{"formula": "Ru(CH3NC(CH3)NCH2)(Me-amd)(CO)2 adsorbed on Ru(10-15)", "case": "Me-amd: N,N'-dimethylacetamidinate", "xc": "rev-vdW-DF2", "remark": "this method missed its lab check; some starts fell apart, so it may be short-lived", "energy of formation from Ru(s), CH₄(g), NH₃(g), H₂O(g) and H₂(g) [eV]": 7.83}
{"formula": "Al(N(CH3)2) adsorbed on Al-terminated θ-CuAl2(001)", "xc": "r2SCAN+rVV10//rev-vdW-DF2", "remark": "the same calculation in rev-vdW-DF2 missed its lab check", "formation energy w.r.t. Al(s) + CH₄(g) + NH₃(g) + H₂(g) [eV]": 1.23}
{"formula": "Ta(CH2) adsorbed on Al-terminated Al3Ta(110)", "xc": "r2SCAN+rVV10//rev-vdW-DF2", "remark": "the same calculation in rev-vdW-DF2 missed its lab check", "E_f [reference phases: Ta(s), CH₄(g), H₂(g)] [eV]": 2.55}
{"formula": "CH3CH2CH2C adsorbed on Si-terminated ZrSi2(021) (axes c < a < b)", "xc": "RPBE//rev-vdW-DF2", "remark": "the same calculation in rev-vdW-DF2 missed its lab check", "ΔE_form (ref. CH₄(g) and H₂(g)) [eV]": 3.67}
{"formula": "CHNH/Cu(111) adsorption system", "xc": "optB88-vdW//rev-vdW-DF2", "remark": "the same calculation in rev-vdW-DF2 missed its lab check", "formation energy taking CH₄(g), NH₃(g) and H₂(g) as reference states [eV]": 2.30}
{"formula": "Ru(acac)2 adsorbed on Ru/Si-terminated CsCl-type RuSi(110)", "case": "acac: acetylacetonate", "xc": "r2SCAN+rVV10//rev-vdW-DF2", "remark": "the same calculation in rev-vdW-DF2 missed its lab check", "formation energy w.r.t. Ru(s) + CH₄(g) + H₂O(g) + H₂(g) [eV]": 10.84}
{"formula": "interstitial N₂ molecule in 10:1:1 amorphous In-Ga-Zn oxide (ratio In:Ga:Zn)", "case": "adjacent to a void, where the charge 0 state is an N₂ molecule with one N bound to Zn (2.26 Å) and one bound to no metal, Fermi energy at the conduction band edge, relative to gaseous N₂", "xc": "HISS", "remark": "a learned potential made the glass; not checked against measurements; without dispersion; one site in one model", "ΔE_f (charge 0) [eV]": 0.64}
{"formula": "interstitial N₂ in low-density a-InGaZnO₄ (4.75 g/cm³)", "case": "site next to a void, relaxing at q = 0 to an N₂ molecule with no N–metal bonds, Fermi level at the CBM, referenced to gas-phase N₂", "xc": "HISS", "remark": "a learned potential made the glass; not checked against measurements; without dispersion; one site in one model", "ΔE_f (charge 0) [eV]": -0.06}